{"formula": "amorphous InGaZnO4 with a low mass density of 5.53 g cm⁻³", "case": "Zn atom (bonded to 4 O; 3.97 Å from the defect) at interstitial H (charge -1; as a hydroxyl; nearest metals Ga at 2.3 Å, Zn at 2.4 Å, Zn at 2.7 Å, Ga at 2.8 Å and In at 2.9 Å)", "xc": "HSE06 on r2SCAN geometries", "remark": "such values missed their lab check; a learned potential made the glass; metals trap two of the electrons, and in HSE06 such forms are almost never as stable as charge +1", "⁶⁷Zn C_Q [MHz]": 18.5}